Calculated properties

r²SCAN run on InGaZnO4 (amorphous, quench rate = 3 K/ps), O atom (bonded to 2 In and 2 Ga; to 1 In and 2 Ga without the defect; 3.20 Å from the defect) at an O vacancy (charge +2; the missing O was bonded to 1 In, 1 Ga and 1 Zn; nearest metals Ga at 2.2 Å, In at 2.3 Å, Zn at 2.3 Å, Zn at 2.7 Å and Zn at 3.2 Å) (remark: such values missed their lab check; a learned potential made the glass; the sign means little, as η is near 1) finished: ¹⁷O QCC (C_Q) = 2.72 MHz, EFG tensor asymmetry = 0.94